* SnSi7C8 (No. 160): TPSS (remark: doubtful: it includes the strain energy of another functional's geometry) energy of formation -0.2 eV per atom